1. a-In–Ga–Zn–O with cation ratio In:Ga:Zn = 3:2:1, Ga atom (neighbours O at 1.80, 1.85, 1.87 and 1.93 Å; nearest metal In at 3.11 Å; 2.45 Å from the defect) at interstitial H (charge +1; as a hydroxyl; nearest metals Ga at 2.4 Å, Zn at 2.7 Å, In at 2.7 Å, Ga at 2.8 Å and In at 3.2 Å): HSE06 on r²SCAN geometries (remark: such values missed their lab check; a learned potential made the glass) ⁷¹Ga NMR quadrupolar coupling parameter C_Q -22.6 MHz, quadrupolar asymmetry parameter ηQ 0.75
2. interstitial O near the Al₂O₃/Al₀.₂₅Ga₀.₇₅N(0001) interface, 0.9 Å into the amorphous Al2O3 from interface 1, the Ga face, (0001), of Al0.25Ga0.75N against Al2O3, bonded to 3 Al at charge +1, bonded to 3 Al at charge -2, Fermi level at the VBM of Al0.25Ga0.75N, against O2 molecules: HISS (remark: one site in one model; not checked against measurements) formation energy of the defect with charge q = -1 3.22 eV, formation energy of the defect with charge q = -2 5.04 eV
3. first intermediate in Mo–O bond rupture by aqueous HF₂⁻ attack on a MoO₂(OH)–OMoO₂OH cluster representing MoO₃, 4 further explicit waters, etchant at 1 mol/L, a path on which the metal first binds the new group; at this point: with the bond whole and a new group other than water on the metal: ωB97M-V/SMD//B3LYP-D4 WBI(Mo–O_leaving) 0.68, q_IAO(central Mo) 1.92 e, leaving-oxygen IAO charge -0.81 e, Mo-F WBO (newly formed bond) 0.56
4. hydroxylated m-ZrO₂(1̄11) (2.3 terminal OH, 2.3 bridging OH and 2.3 H₂O nm⁻²), reaction O-H* + AlCl3 → O-AlCl2* + HCl (first ligand exchange), 1.33 nm² cell: r²SCAN+rVV10 pre-reaction HOMO level of the slab relative to E_vac -6.65 eV, slab ε_LUMO referenced to the vacuum level (before reaction) -2.17 eV
5. amorphous Ga-Zn oxide (Ga:Zn = 5:1), Ga atom (neighbours O at 1.88, 1.92, 1.96 and 1.97 Å; H at 1.68 Å; nearest metal Zn at 2.78 Å; 1.68 Å from the defect) at an O vacancy with one H 2.3 Å away (charge 0; as H on metal; the missing O was bonded to 3 Ga; the metals nearest to the vacant site are Ga at 1.8 Å, Ga at 2.0 Å, Ga at 2.2 Å, Ga at 3.1 Å and Zn at 3.4 Å): HSE06 on r²SCAN geometries (remark: a learned potential made the glass; this form is never the stable one in HSE06) spin-up minus spin-down s-electron count in the atomic PAW sphere -0.002 electrons, p-electron spin moment of the atom within its PAW sphere 0.004 electrons, d-projected spin population within the atomic PAW sphere 0.006 electrons
6. silicon-I, substitutional Sb dopant complexed with a substitutional Au dopant (SbSi–AuSi), charge +1, spin 1/2, about Cs symmetry, nucleus: Si with 4 Si at 2.35 to 2.37 Å, 7.81 Å from the atom with the most spin, mean of 2 alike: PBEsol on HSE06 geometries (remark: the ground state is unsure; the isotropic part lacks core polarization) ²⁹Si Fermi contact term -9.92 MHz, anisotropic part b of the silicon-29 hyperfine interaction (where A∥ = a + 2b) -2.16 MHz
7. α-cristobalite SiO2(101) with 4.9 NH2 per nm², etch step (*O)SiF3 + Cl2(g) → *OCl + SiClF3(g) (Cl2 breaking the last Si-O back bond; once the site has reacted with 2 HF), 1.63 nm² cell: transition-state theory on HSE06-D3(BJ)//r²SCAN+rVV10 with a CCSD(T) cluster correction (remark: r2SCAN+rVV10 missed its lab check on barriers; a lower path may exist; the surface is metastable, as it has a lower form) log10 of the rate of passage through the TS in s⁻¹ per free site from the gas-phase reactant at 1 Torr and 25 °C -54.4, log10 of the rate of passage through the TS in s⁻¹ per free site from the gas-phase reactant at 1 Torr and 250 °C -30.2, log10 of the rate of passage through the TS in s⁻¹ per free site from the gas-phase reactant at 1 Torr and 600 °C -17.2, log base 10 of the per-second reaction rate constant of the adsorbed species at 25 °C -50.9, log base 10 of the per-second reaction rate constant of the adsorbed species at 250 °C -23.8, log base 10 of the per-second reaction rate constant of the adsorbed species at 600 °C -9.4
8. GaAs (110) surface, bare before adsorption, with 8.9 × 10¹⁴ Br atoms/cm² adsorbed, 1.35 nm² cell: r²SCAN+rVV10 (remark: a rebuilt layer, which a real surface needn't reach; from a provisional projection) back-bond strength as mean ICOHP before modification, Ga–As bonds that stay intact at surface Ga bonding to 1 added Br -4.97 eV, final-state average ICOHP of the unbroken back bonds to As of surface Ga atoms having 1 added Br neighbours -5.16 eV
9. otherwise H-covered Ge(001)-2×1, reaction SiCl4(g) → SiCl3* + Cl* (dissociative adsorption; SiCl3 goes to the Ge atom and Cl to the Sn atom) at neighbouring atoms of two dimers in one row (bare Ge and bare Sn), 2.56 nm² cell: r²SCAN+rVV10 formed Si-Ge bond length in the final state (FS) 2.38 Å, formed Cl-Sn bond length in the final state (FS) 2.37 Å
10. atomic Cl adsorbed on Si-terminated CoSi2(111) precovered with 2.7 Me-amd per nm², 1.49 nm² cell, Me-amd: N,N'-dimethylacetamidinate: rev-vdW-DF2 (remark: the layer rearranges into a lower form than its reference; the layer has a lower arrangement that the search missed) q_ads (Bader) -0.75 e, ΔΦ_ads 0.22 eV, largest harmonic frequency of the adsorbed species 220 cm⁻¹
11. fully NH-covered TiN(111), with NH on the N sites that continue the bulk lattice, surface Ti atom (bonded to 3 N, and to O and C of the adsorbate; 0.8 Å above the adsorbate-free surface's top heavy atom) beside intact adsorbed hexafluoroacetylacetone (enol), coverage 1.08 per nm²: r²SCAN+rVV10 (remark: an idealized termination; a bond of the surface opens) smallest bond length d(Ti–N) 1.94 Å, maximum Ti–N bond length 2.01 Å, bond length between surface Ti and adsorbate O 1.91 Å, bond length between surface Ti and adsorbate C 2.10 Å
12. V_O near the interfaces of SiO₂ on the two polar faces of 4H-SiC, 5.0 Å into the amorphous SiO2 from interface 1, the Si face, (0001), of 4H-SiC against SiO2: DFT-HSE06 (remark: one site in one model; a metastable level; this method missed its lab check) Et − Ev (+2/+1), 4H-SiC 0.58 eV
13. bixbyite indium(III) oxide, Zr at the In position complexed with Zn at the In position (ZrIn–ZnIn), in its lowest form at each charge: HSEsol (remark: the pair may not be bound; the supercell may bias an open shell's anisotropy; not checked against measurements) min. slope of formation energy vs. (001) biaxial tensile strain across orientational variants of the defect, q = +2, EF = VBM -24 meV/%, biaxial strain coefficient of the defect formation energy ((001) plane, tensile positive), highest value over all orientations, charge state +2, Fermi energy at the valence-band edge 93 meV/%, dE_f/dε for uniaxial stress ∥ [110] (ε > 0 in tension, q = +2, EF = E_VBM, min. over orientations) -9 meV/%, max ∂E_form/∂ε for [110] uniaxial stress, tension positive, maximum taken over orientations, charge state q = +2, εF = VBM 42 meV/%
14. (Na, F) co-substituted perovskite SrZrO₃ (1 Na on Sr sites and 1 F on O sites per 8 formula units), lowest arrangement found, stress-free, space group Pm, pseudocubic axes a ≤ b ≤ c: DFT-PBEsol (remark: the same calculation in PBEsol on the r2SCAN+rVV10 structure missed its lab check) electronic dielectric constant along a 4.61, ε∞ along b 4.58, clamped-ion dielectric constant in the c direction 4.43
15. iridium (Ir) [Fm3̄m, No. 225], C_i-F_Ir defect pair (F off-center), 108-site supercell, 3.89 Å apart, sharing no host neighbours, C beside 6 Ir, F beside 3 Ir: RPBE on rescaled r²SCAN geometries (remark: not checked against measurements; may include binding to the vacancy beside F; the interaction reaches far, so further shells and periodic images may matter) binding energy of the complex (positive if association is favoured) 0.413 eV
16. C [Fd-3m], Al on C's site next to Sn on C's site, charge 0, spin 1/2, about Cs symmetry: PBEsol on HSE06 geometries total spin-up minus spin-down population of the Al atoms 0.03 electrons, total spin-up minus spin-down population of the C atoms 0.95 electrons, total spin-up minus spin-down population of the Sn atoms 0.02 electrons